When CaO9Si4 (P-6c2) is calculated with DFT-r2SCAN, the volume is 11.6 Å³/atom.